Computed values

Compound; Symmetry; Functional; Formation enthalpy [eV/atom]
strontium copper indium germanide (Sr₂Cu₃InGe₄); P-4m2, No. 115; r2SCAN; -0.37